{"compound": "ThCr2Si2-type Co₂LaP₂", "system": "(101) slab, top layer P, then Co", "method": "r2SCAN meta-GGA", "tensile surface stress averaged over directions [N/m]": 1.0}